First-principles data

| Formula | Symmetry | Case | Theory | Average DOS within approximately ±0.4 eV of the Fermi level [states/eV per atom] |
|---|---|---|---|---|
| β-Ti3Au | Pm-3n | Pd substituting for Au, 1 in 16 | r²SCAN+SOC | 0.993 |